Calculated properties

r2SCAN+SOC predicts that a Mg(Sb) center in stephanite (Ag₅SbS₄) (1 in every 4 substituted) (remark: doubtful: it includes the strain energy of another functional's geometry) has a ΔE_sub of -1.07 eV.
mBEEF predicts that a Ti(Y) center in monoclinic La-Y-Ni-Zn compound LaY₂Ni₄Zn₂ (space group C2/m) (1 in every 8 substituted) (remark: doubtful: it includes the strain energy of another functional's geometry) has a ΔE_sub of 0.95 eV.
DFT (r2SCAN) predicts that a Ti(Hf) center in tetragonal Ca-Hf-Pd compound Ca₃HfPd₄ (space group P4/mmm) (1 in every 4 substituted) has a ΔE_sub of 0.54 eV.
DFT (r2SCAN) gives a Zn(In) center in tetragonal Y-Ir-In compound Y₂IrIn (space group P4/mmm) (1 in every 8 substituted) a ΔE_sub of 0.61 eV.